Simulation summary

crystal  symmetry  case  functional  density of electronic states g(E) within roughly 0.2 eV on either side of the Fermi level [states/eV per atom]
CaGa3Al  I4mm, tetragonal  (1 0 0) surface plane, thickness t = 10.8 Å  PBEsol  0.346
Sc5SiS4  I4/m, tetragonal  (1 1 0) surface plane, thickness t = 5.8 Å  PBEsol  0.457